{"formula": "Ba3ScIrO6", "sg": "R-3c, #167", "xc": "r²SCAN", "electron effective mass m* [m_e]": 1.60}
{"formula": "Na2TlInCl6", "sg": "R3, #146", "xc": "r²SCAN+rVV10", "electron effective mass m* [m_e]": 2.70}
{"formula": "Rb2NaPaS4", "sg": "P2/m", "xc": "r²SCAN+rVV10", "NN Pa–S separation [Å]": 2.56, "NN Na–S separation [Å]": 2.87, "NN Rb–S separation [Å]": 3.21}
{"formula": "CaGa6Al2", "sg": "Immm, #71", "xc": "r²SCAN", "N(EF) [per eV per atom]": 0.28}
{"formula": "In5Ga2Sn2", "sg": "C2/m, #12", "xc": "r²SCAN", "imaginary dielectric function ε2 (interband only) at 3 eV": 9.9, "imaginary dielectric function ε2 (interband only) at 5 eV": 2.1}
{"formula": "NbW6Mo", "sg": "Cmmm, #65", "xc": "r²SCAN", "zz component of the Nb electric-field-gradient tensor in its principal axis system [×10²¹ V/m²]": 0.99, "(Vxx − Vyy)/Vzz at the Nb site": 0.27, "magnitude of CQ(Nb) [MHz]": 7.69, "highest zero-field quadrupole resonance frequency of the Nb nuclei [MHz]": 1.27, "zz component of the Mo electric-field-gradient tensor in its principal axis system [×10²¹ V/m²]": -2.31, "(Vxx − Vyy)/Vzz at the Mo site": 0.07}
{"formula": "Mg5In4", "sg": "I4/mmm, #139", "xc": "r²SCAN", "real part of the dielectric constant at a wavelength of 633 nm": -39, "imaginary part of the dielectric function at 633 nm": 21}
{"formula": "PdTiS2", "sg": "R-3m, #166", "xc": "r²SCAN", "formation enthalpy [eV per atom]": -1.05}
{"formula": "Pd2HfSb", "sg": "P6_3/mmc, #194", "xc": "r²SCAN", "σ_abs/V for a small spherical nanoparticle in water at λ = 400–700 nm [μm²/μm³]": 12, "σ_abs/V for a small spherical nanoparticle in water at λ = 700–1350 nm [μm²/μm³]": 6.0}
{"formula": "La3CuAl3Sn2", "sg": "P-62m, #189", "xc": "r²SCAN", "mean Bader atomic volume of lanthanum [Å^3]": 23.9, "mean Bader atomic volume of copper [Å^3]": 21.3, "mean Bader atomic volume of aluminum [Å^3]": 20.8, "mean Bader atomic volume of tin [Å^3]": 34.5}
{"formula": "C12H22Cl2CoN2O12", "sg": "P-1, #2", "xc": "HSE06", "calculated bandgap [eV]": 3.87}
{"formula": "Rb2AgYCl6", "sg": "P21/c", "xc": "r²SCAN", "Eg (r2SCAN, no SOC) [eV]": 4.20}